DFT results

HSE06 predicts that Co incorporated on the Ni sublattice (Co_Ni) (8-fold site) in Ni3IrHf2Si4 in #115 (1 out of 12) has an average DOS within approximately ±0.4 eV of the Fermi level of 0.216 states/eV per atom.
r2SCAN+SOC predicts that VTa4HfC4 in #10 has an average DOS within approximately ±0.4 eV of the Fermi level of 0.320 states/eV per atom.
PBEsol gives a neutral Sc vacancy (site 1 of 2) in Sc6O5 in C2/m (33-atom cell) an average DOS within approximately ±0.4 eV of the Fermi level of 0.431 states/eV per atom.
PBEsol gives Fe incorporated on the Co sublattice (Fe_Co) (site 3 of 3) in Co6Ru in #166 (doped with 16.7% iron) an average DOS within approximately ±0.4 eV of the Fermi level of 1.303 states/eV per atom, a spin polarization P close to the Fermi level of -34.08 %, a M_tot per cell of 9.891 Bohr magnetons and a maximum local spin moment of 2.455 Bohr magnetons.
HSE06 gives a neutral vacant Rh site (Va_Rh) in Rh2TaMg in #139 (cell size N_atoms = 32) an average DOS within approximately ±0.4 eV of the Fermi level of 0.279 states/eV per atom.
r2SCAN predicts that Pt2Ta3ZrGe4 in #8 has an average DOS within approximately ±0.4 eV of the Fermi level of 0.349 states/eV per atom, a modulus of rigidity (Hill average) of 46.06 GPa, a Hill-averaged Young's modulus of 127.4 GPa, a Poisson's ratio νH in the Hill approximation of 0.383, an aggregate compressional wave velocity VP of 4.325 km s⁻¹ and a speed of sound (shear waves, polycrystal) of 1.885 km s⁻¹.
r2SCAN+SOC predicts that Mo incorporated on the Hf sublattice (Mo_Hf) (next to 6 N) in NbHfCN in #156 (doped with 12.5% molybdenum) has an average DOS within approximately ±0.4 eV of the Fermi level of 0.329 states/eV per atom.
LDA gives Li incorporated on the Mg sublattice (Li_Mg) (4-fold site) in dimagnesium germanide (Mg2Ge) in #157 (1 out of 18) an average DOS within approximately ±0.4 eV of the Fermi level of 0.259 states/eV per atom.
vdW-DF2 gives Na incorporated on the Ni sublattice (Na_Ni) in L10 PtNi in #123 (1 out of 16) an average DOS within approximately ±0.4 eV of the Fermi level of 1.452 states/eV per atom, a spin polarization P close to the Fermi level of -23.50 %, a M_tot per cell of 12.71 Bohr magnetons and a maximum local spin moment of 0.697 Bohr magnetons.
HSE06 predicts that Bi2IrSc4 in #140 has an average DOS within approximately ±0.4 eV of the Fermi level of 0.532 states/eV per atom.
r2SCAN gives neutral Y on the Hf site (Y_Hf) in HfY2N3 in #164 (cell size N_atoms = 24) an average DOS within approximately ±0.4 eV of the Fermi level of 0.146 states/eV per atom.
r2SCAN+D3(BJ) predicts that Lu incorporated on the Pt sublattice (Lu_Pt) in sudovikovite (platinum(IV) selenide) (1 out of 9) has an average DOS within approximately ±0.4 eV of the Fermi level of 0.215 states/eV per atom.
PBEsol predicts that a neutral vacant Ga site (Va_Ga) (site 1 of 3) in Ga4PdIr3Y2 in #115 (cell size N_atoms = 30) has an average DOS within approximately ±0.4 eV of the Fermi level of 0.509 states/eV per atom.
r2SCAN predicts that Ni5Pt6Mo in #65 has an average DOS within approximately ±0.4 eV of the Fermi level of 0.955 states/eV per atom, a spin polarization P close to the Fermi level of -43.79 % and a maximum local spin moment of 0.888 Bohr magnetons.
rVV10 gives zirconium tritelluride (ZrTe3) in #11 an average DOS within approximately ±0.4 eV of the Fermi level of 0.336 states/eV per atom.
optB88-vdW predicts that a neutral vacant Si site (Va_Si) in AuSrSi in #156 (cell size N_atoms = 54) has an average DOS within approximately ±0.4 eV of the Fermi level of 0.540 states/eV per atom.
HLE17 gives a neutral vacant Ge site (Va_Ge) in Al4NiLaGe2 in #166 (cell size N_atoms = 32) (remark: doubtful: the average over energy may be far from the value at the Fermi level itself, and can even change the other way) an average DOS within approximately ±0.4 eV of the Fermi level of 0.679 states/eV per atom.
PBEsol predicts that PtPu2 in #62 has an average DOS within approximately ±0.4 eV of the Fermi level of 3.400 states/eV per atom, a spin polarization P close to the Fermi level of 81.07 % and a maximum local spin moment of 5.039 Bohr magnetons.
HSE03 predicts that Sn incorporated on the In sublattice (Sn_In) in ordered Hf0.5Zr0.5In0.5Al0.5 in #99 (1 out of 8) has an average DOS within approximately ±0.4 eV of the Fermi level of 0.551 states/eV per atom.
HSE12s gives Fe incorporated on the Pt sublattice (Fe_Pt) (next to 6 Zn) in Zn5Pt5La2 in #47 (1 out of 10) an average DOS within approximately ±0.4 eV of the Fermi level of 0.396 states/eV per atom, a spin polarization P close to the Fermi level of -1.16 %, a M_tot per cell of 3.735 Bohr magnetons and a maximum local spin moment of 3.723 Bohr magnetons.
HSE06 gives a neutral vacant B site (Va_B) in Ru2CaBGe2 in #123 (cell size N_atoms = 24) an average DOS within approximately ±0.4 eV of the Fermi level of 0.181 states/eV per atom.
r2SCAN gives a neutral Hf vacancy (site 1 of 3) in Hf3Nb3TiC7 in Cm (42-atom cell) an average DOS within approximately ±0.4 eV of the Fermi level of 0.268 states/eV per atom.
HSE06 predicts that Ga incorporated on the Sn sublattice (Ga_Sn) in Sn4AgAu in #12 (1 out of 16) has an average DOS within approximately ±0.4 eV of the Fermi level of 0.357 states/eV per atom.
r2SCAN gives a neutral Ni vacancy in YHfNi in P4/nmm (24-atom cell) an average DOS within approximately ±0.4 eV of the Fermi level of 0.887 states/eV per atom.